Calculated properties

compound	symmetry	system	functional	remark	result
Ag	Fm-3m	interstitial B at the 1/2⟨110⟩ edge dislocation, Burgers vector 1/2⟨110⟩, line along ⟨112⟩, glide plane (111), one defect per 9.9 Å of line	r2SCAN on PBEsol geometries	this method missed its lab check	segregation energy to the dislocation, sign chosen so that positive means attraction 0.29 eV
amorphous GeSe2	-	one H2 molecule, at one cell's lowest site, centred 3.4 Å from the nearest atom of the undisturbed glass, closest contact H to Se 3.24 Å, at rest	r2SCAN+rVV10	a learned potential made the glass	harmonic vibrational frequency of the guest's highest mode with the glass atoms frozen 4340 1/cm; harmonic vibrational frequency of the guest's 2nd highest mode with the glass atoms frozen 240 1/cm; 3rd highest harmonic normal-mode frequency of the gas species with the glass network fixed 210 1/cm; 4th highest harmonic eigenfrequency of the guest with the glass immobilised 170 1/cm; 5th highest harmonic eigenfrequency of the guest with the glass immobilised 120 1/cm
slab model of the orthorhombic Pca21 Hf0.5Zr0.5O2 (001) surface (free-standing, 6 cation layers)	-	polar axis c, Hf and Zr in alternate planes, 1×2 cell, with 2 × (OH⁻ added on the positive face and H⁺ added on the negative face), doped with 1 Ta for Hf and 1 N for O per 53 Å² cell, dopants in the outermost cation layer at the polarization's positive face	r2SCAN+rVV10	not checked against measurements; includes a lasting rearrangement of the host	layer-resolved mean bond-vector change on doping, cation layer 1 from the positive polar surface 0.18 Å; layer-resolved mean bond-vector change on doping, cation layer 2 from the positive polar surface 0.08 Å; layer-resolved mean bond-vector change on doping, cation layer 3 from the positive polar surface 0.04 Å; layer-resolved mean bond-vector change on doping, cation layer 4 from the positive polar surface 0.02 Å; layer-resolved mean bond-vector change on doping, cation layer 5 from the positive polar surface 0.01 Å; layer-resolved mean bond-vector change on doping, cation layer 6 from the positive polar surface 0.00 Å
bixbyite In2O3	#206	N–Zn complex (NO–ZnIn), charge -1, spin 1/2, on the In site with 6 O at a mean 2.19 Å, about C1 symmetry, nucleus: Zn with 5 O at 2.01 to 2.22 Å, part of the defect, 2.63 Å from the atom with the most spin	DD-PBE0 on HSE06 geometries	the sign means little, as η is near 1	zinc-67 nuclear quadrupole coupling constant (NQCC) 10.9 MHz
Pt(MeCp)Me3 adsorbed on GaN(0001), with NH2 on three in four of the top Ga atoms and NH3 on the rest	-	adsorbed as the whole molecule, 0.95 per square nanometre	ωB97M-V//r2SCAN+rVV10	not checked against measurements; the slab has an unscreened polarization field	adsorption energy (negative if bound) -0.69 eV
reactant complex of the gas-phase ligand exchange SiH2Cl2 + Si(CH3)3(N(CH3)2) → SiHCl2N(CH3)2 + SiH(CH3)3	-	S = 0	ωB97X-D3(BJ)	-	S − ΣS(free reactants) at 298 K, 1 bar -193.5 J/(mol K); net charge of the first reactant fragment from Hirshfeld population analysis -0.19 e
silicon-rich a-SiN:H ([H] = 13 at.%, cell composition Si52N56H16)	-	reaction Si-H + HCl → Si-Cl + H2 of one molecule with one Si-H bond, attacked site SiH_1N_2Si_1, representative 1.48 Å bond, leaving H bound to 1 Si	PBE0-D3(BJ) on r2SCAN+rVV10 geometries	not checked against measurements; the glass is a bond-switching model	encounter complex energy relative to the infinitely separated molecule and glass 0.31 eV
gas-phase ion-pair formation e⁻ + PtCl2(cod) → PtCl2⁻ + cod⁺ + e⁻	-	cod: 1,5-cyclooctadiene	ωB97M-V//ωB97X-D3(BJ)	not checked against measurements	thermochemical onset at 0 K 8.25 eV
Ga dangling bond with three N back-bonds where Zn replaces the Ga, near the SiO2/Al0.25Ga0.75N interface on the polar faces	-	depth 0.6 Å in Al0.25Ga0.75N from interface 1 between metal-polar (0001) Al0.25Ga0.75N and SiO2	HISS	one site in one model; shallow levels aren't counted	stable charge from the valence band maximum to the conduction band minimum of Al0.25Ga0.75N 0.00 e
diamond-cubic Ge	Fd-3m	Si on Ge's site next to interstitial H, at the measured lattice, charge 0, spin 1/2, about C3v symmetry, nucleus: Ge with 4 Ge at 2.44 to 2.45 Å, 5.91 Å from the atom with the most spin, mean of 3 alike	r2SCAN on HSE06 geometries	this charge is never the stable one; probably depends on the cell's size	Voronoi spin population of the atom 0.015 electrons
the aqueous oxidation of the Ge-Si bond of Ge(GeH3)(SiH3)(OH)-SiH3 (a cluster model of SiGe) by peracetic acid	-	3 further explicit waters, etchant at 1 mol/L, multistep oxidation	PBE0-D3(BJ)/SMD//B3LYP-D4	this method missed its lab check; the vibrations don't confirm a saddle; ωB97M-V's barriers for Ge and SiGe are far above those from measured etch rates	log10 of the pseudo-first-order Eyring rate constant per bond in s⁻¹ at 25 °C and 1 mol/L etchant 0.2
hexagonal MoP	#187	O bound to the P vacancy	RPBE on rescaled r2SCAN geometries	not checked against measurements	log10 of the vacancy concentration per host atom required to trap 50% of the O at 100 °C -36.3; log10 of the vacancy concentration per host atom required to trap 50% of the O at 400 °C -20.5; log10 of the vacancy concentration per host atom required to trap 50% of the O at 800 °C -13.1
amorphous In-Zn oxide (In:Zn = 1:2)	-	O atom (of a hydroxyl; neighbours In at 2.22 Å (which has 6 O), In at 2.26 Å (6 O), Zn at 2.29 Å (5 O); H at 0.973 Å; 0.97 Å from the defect) at interstitial H (charge +1; as a hydroxyl; nearest metals Zn at 2.3 Å, Zn at 2.5 Å, In at 2.7 Å, In at 2.7 Å and In at 2.7 Å)	LAK ΔSCF on r2SCAN geometries	a learned potential made the glass; without the cell's charged background, about 0.2 eV higher per unit of positive charge	O 1s core-level binding energy shift relative to the O average in the defect-free film 1.57 eV
monoclinic ZrO2	-	Y–H complex (Y(Zr)–H(i)), lowest-energy structure taken separately for each charge	DD-r2SCAN	not checked against measurements	Ω_rel at q = 0 6.1 Å^3; slope of the defect formation energy versus biaxial strain in the (001) plane (tensile positive) for charge state 0 -156 meV/%; strain coefficient of the formation energy for uniaxial stress along [100], tension positive, charge state q = 0 -39 meV/%
gaseous SiH2F	-	name: fluorosilyl radical	G0W0@ωB97X-D3(BJ)//ωB97X-D3(BJ)	not checked against measurements	IE of occupied level 7, numbered from the top with degenerate levels merged 18.9 eV; IE of occupied level 8, numbered from the top with degenerate levels merged 19.3 eV; IE of occupied level 9, numbered from the top with degenerate levels merged 37.2 eV
one CO molecule on free-standing monolayer 1H-MoS2 with a hole of one ring (three Mo and three S columns)	-	-	rev-vdW-DF2 on r2SCAN+rVV10 geometries	r2SCAN+rVV10 missed its lab check on the few such cases measured; the empty sheet may be in a higher spin state; the molecule can also react with the sheet	adsorption energy E_ads in the physisorbed state (negative when bound) -0.103 eV
H3PO4-induced B–O bond rupture in aqueous solution for the borosilicate glass model BF2-OSi(OH)3	-	1 M etchant, 3 more waters treated explicitly, associative channel	ωB97M-V/SMD//B3LYP-D4	this method missed its lab check; no saddle was found, so a constrained structure stands in for it	ΔG(separated reactants → TS2) for B–O bond cleavage with transfer of hydrogen at 25 °C 44.7 kJ mol⁻¹
tetragonal Ti2N	#136	vacancy-assisted In migration, on the Ti sublattice, in a pair with one Ti vacancy	optB86b-vdW on r2SCAN geometries	the same calculation in r2SCAN missed its lab check	Q at fixed vacancy concentration 1.16 eV
Co(CH3NC(CH3)NCH2)(Me-amd) adsorbed on Co/Si-terminated CoSi2(110)	-	Me-amd: N,N'-dimethylacetamidinate	RPBE//rev-vdW-DF2	the same calculation in rev-vdW-DF2 missed its lab check	formation energy referenced to solid Co and gas-phase CH4, NH3 and H2 11.60 eV
amorphous InGaZnO_x (In/Ga/Zn molar ratio 1/2/1)	-	O atom (bonded to 1 In, 2 Ga and 1 Zn; to 1 In and 2 Ga without the defect; 3.71 Å from the defect) at interstitial H (charge +1; as a hydroxyl; nearest metals Zn at 2.4 Å, Ga at 2.5 Å, In at 2.7 Å, Zn at 2.8 Å and Zn at 2.9 Å)	r2SCAN	not checked against measurements; a learned potential made the glass; without the cell's charged background, about 0.2 eV higher per unit of positive charge; with the core hole its sign may differ	initial-state contribution to the O 1s binding energy shift from the average over O atoms in the defect-free film 0.73 eV; change in the atom's initial-state O 1s binding energy on introducing the defect 0.99 eV
orthorhombic Ni2Si	#62	vacancy-assisted Sc migration, Ni-site species + V_Ni pair, cell setting with b < a < c	r2SCAN	not checked against measurements; activation energies built on it missed their lab check	migration energy along [100] 1.98 eV; upper bound on the migration barrier within the (001) plane 2.01 eV; upper-bound activation energy for migration in three dimensions 2.29 eV; highest saddle-point energy for solute jumps, relative to the most stable solute–vacancy pair 1.98 eV
amorphous indium-gallium oxide (3:1 In:Ga)	-	O atom (bonded to 4 In; 3.50 Å from the defect) at an O vacancy (charge 0; the missing O was bonded to 4 In; nearest metals In at 1.7 Å, In at 2.3 Å, In at 2.6 Å, In at 2.7 Å and Ga at 2.9 Å)	HSE06 on r2SCAN geometries	such values missed their lab check; a learned potential made the glass; it may ionize in a larger cell	NQCC C_Q for ¹⁷O 1.01 MHz
additional O atom in a-TaB2	-	in one cell, at the highest saddle of the easiest endless path, with nearby atoms Ta 1.98, Ta 2.00, Ta 2.04, B 2.07, B 2.10 Å away, without zero-point energy	PBEsol on rescaled r2SCAN geometries	not checked against measurements; a saddle's energy may be too low, if the glass itself settled; a most stable site has a host atom moved to another place, and a lower one may have been missed; for H in metallic glasses such barriers are mostly above the measured ones; a learned potential made the glass	activation barrier for diffusion 2.74 eV
tetragonal GeO2	-	Hg replacing Ge (HgGe), net magnetization 1 μB (q = +1), 2 μB (q = 0)	HSE06	such values missed their lab check	Franck–Condon energy EFC in final charge state +1, from the ground-state geometry of initial charge state 0 0.83 eV; Huang–Rhys S of the final charge state +1 after a vertical transition at the geometry of charge state 0 12; effective phonon energy ħΩ in charge state +1, along the +1/0 configuration coordinate 59 meV; Franck–Condon energy EFC in final charge state 0, from the ground-state geometry of initial charge state +1 0.97 eV; Huang–Rhys S of the final charge state 0 after a vertical transition at the geometry of charge state +1 14; effective phonon energy ħΩ in charge state 0, along the +1/0 configuration coordinate 61 meV